Simulation summary

r2SCAN+rVV10//rev-vdW-DF2 run on the reaction HCOOH* → HCO* + OH* on Rh(111) precovered with 3.0 PF3 per nm², 1.01 nm² cell (remark: the same calculation in rev-vdW-DF2 missed its lab check on clean surfaces' barriers; the barrier may be too high, as the path starts above the reactants' lowest state; the slab's lower magnetic state isn't used) finished: activation barrier relative to the adsorbed reactant = 0.51 eV, E_a,rev (from separately adsorbed products) = 0.68 eV
r2SCAN on HSE06 geometries run on diamond (carbon), substitutional Sn impurity neighboring a substitutional Mg impurity, charge +2, spin 1, about C3v symmetry, nucleus: Mg with 9 C at 1.82 to 2.05 Å and 1 Sn at 2.25 Å, part of the defect, 3.73 Å from the atom with the most spin (remark: probably depends on the cell's size; the isotropic part lacks core polarization) finished: isotropic hyperfine constant a(²⁵Mg) = 0.78 MHz, axial component b of the ²⁵Mg hyperfine tensor (A_∥ = A_iso + 2b) = 0.49 MHz
r2SCAN+rVV10 run on platinum adatom on aluminum (110) (remark: this method missed its lab check on metal adatoms; one such structure, met by chance) finished: adsorption energy vs. the gas-phase atom in the incorporated or restructured geometry = -8.089 eV
rev-vdW-DF2 run on NH2NH(ads) on Ru(10-15) at a preadsorbed p-cymene coverage of 0.6 nm⁻², 1.69 nm² cell, cymene: p-cymene (remark: this method missed its lab check on clean surfaces; the search may have missed a lower arrangement of the layer; the clean surface was searched harder than the layer; the clean surface's cell may differ in width) finished: change in adsorption energy relative to the clean surface (positive = weaker binding) = 0.34 eV